DFT results

[DFT-r2SCAN] amorphous InGaZnO4 (cooled at 3 K/ps), O atom (bonded to 2 In and 2 Zn; 2.88 Å from the defect) at interstitial H (charge -1; as H on metal; nearest metals Zn at 1.6 Å, Ga at 2.0 Å, Zn at 2.2 Å, Zn at 2.8 Å and Ga at 2.9 Å) (remark: not checked against measurements; a learned potential made the glass; usually not the lowest form at this charge; without the cell's charged background, about 0.2 eV higher per unit of positive charge; with the core hole its sign may differ): initial-state O 1s binding-energy shift (relative to its element's mean in the defect-free film) = -0.35 eV, initial-state O 1s binding-energy shift (relative to the same atom without the defect) = -0.05 eV